First-principles data

Q: What does DFT (PBEsol) give for CoPtNi$_{2}$N (space group P4/mmm, tetragonal) (remark: not the ground state)?
A: The transverse speed of sound in a polycrystal is 2.661 km/s and the elastic Debye temperature is 406.2 K.